First-principles data

Rh4Y3Zr in P4/mmm, substitutional hafnium on the yttrium site (14-fold site), sublattice concentration 1/12 by r2SCAN+rVV10+SOC => electronic DOS in a window of about ±0.4 eV centered on the Fermi energy 0.586 states/eV per atom